DFT results

DFT (PBE) run on GeSb2Se2Te2, two-dimensional structure, biaxial in-plane strain ε = +1.5% finished: effective mass of electrons = 0.12 m0